crystal	space group	case	method	remark	result
ordered Sn0.2Si0.8C	No. 156	substitutional gallium on the silicon site (Ga_{Si}) (site 1 of 4), 1 in 16	DFT (PBEsol)	doubtful	average distance from the dopant site to its 4 nearest neighbors 2.016 Å
purple plague (Al2Au)	-	substitutional platinum on the gold site (Pt_{Au}), 1 in 8	WC	-	DOS near E_F (about ±0.4 eV) 0.316 states/eV per atom
2H-MoTe2	P63/mmc	-	GLLB-SC	doubtful	harmonic average of the effective mass of holes over crystal directions 0.714 m₀
TiSnSSe3	No. 8	atomically thin sheet, 1 layer	optB86b-vdW	-	DOS near E_F (about ±0.2 eV) 0.203 states/eV per atom